Calculated properties

orthorhombic MoCs₃O₄ (Pnma, No. 62) by r²SCAN+U (remark: the magnetic order is undecided) => largest atomic moment 0.41 μB, magnetisation 0.06 T, lead of parallel spins over the best other order 0.0 meV per magnetic atom